formula; space group; case; method; remark; result; experimental value
CuHgS2; #187; -; PBE+D3(BJ); doubtful; cell length c 17.67 Å; -
ordered Ge0.5Si0.5O2; #82; uniaxial strain ∥ [100]: -3%; PBE; -; "cell length c 7.610 Å; crystallographic density D_x 2.941 g/cm3; ⟨d_NN⟩ 1.656 Å; shortest Ge–X distance (X in the first shell) 1.754 Å; largest Ge–ligand distance in the first coordination shell 1.757 Å; average transverse strain 0.150 %"; -
AgIn; #187; uniaxial strain ∥ [11-20]: +2%; PBEsol; -; "cell length c 4.499 Å; crystallographic density D_x 9.223 g/cm3; ⟨d_NN⟩ 2.907 Å; shortest In–X distance (X in the first shell) 2.907 Å; largest In–ligand distance in the first coordination shell 3.255 Å; average transverse strain -0.694 %"; -
ZrO2; #137; -; LDA; doubtful; cell length c 5.115 Å; a = 3.601, c = 5.174 Å (tetragonal, 298 K, in oxidized Zr(Cr0.4Fe0.6)2 powder, XRD Rietveld)